{"formula": "ScZrMnCo3", "sg": "R3m, #160", "xc": "r2SCAN with spin–orbit coupling", "magnetocrystalline anisotropy coefficient [MJ/m³]": 0.081, "magnetocrystalline energy [meV per magnetic atom]": 0.011}